DFT results

- Al3BP3As (space group Pmm2), point defect Se_As, 1 out of 4: r²SCAN (remark: doubtful) net spin moment of the cell 0.295 μB, largest spin moment on one atom 0.008 μB
- Ca2Mn2O2SSe (space group P1), point defect Cu_Mn (9-fold site), 1 out of 8: r²SCAN+rVV10 net spin moment of the cell 4 μB, largest spin moment on one atom 3.984 μB
- SiO2 (space group P2_12_12_1), point defect Pt_Si (site 1 of 2), x_Pt = 6.25%: r²SCAN net spin moment of the cell 2 μB, largest spin moment on one atom 0.791 μB
- KCrS2 (space group R3m), point defect Zn_Cr, 1 out of 7: r²SCAN net spin moment of the cell 17 μB, largest spin moment on one atom 2.927 μB